Simulation summary

Formula, System, Method, Remark, Log10 of the prefactor of the reaction from the adsorbed state in s⁻¹ (250 °C), Log10 of the rate constant of the reaction from the adsorbed state in s⁻¹ (250 °C)
amorphous SiO₂ surface bearing 4.1 OH groups per nm², "reaction O-[C4H12NSi]* + Mo(NMe2)4 → O-Mo(NMe2)3* + [C4H12NSi]NMe2 (Mo(NMe2)4 = tetrakis(dimethylamido)molybdenum) at a full inhibitor layer of bis(dimethylamino)dimethylsilane (bound by SiMe2(NMe2)2 + H* → SiC4H12N* + C2H7N; 2.1 per nm²), 10 Pa gas pressure, 1.45 nm² cell", transition-state theory on r²SCAN+rVV10, "not checked against measurements; from a constrained structure, not a true saddle; one patch of a glass that a learned potential made; the slab has a lower form; with estimated vibrations", 9.9, -17.9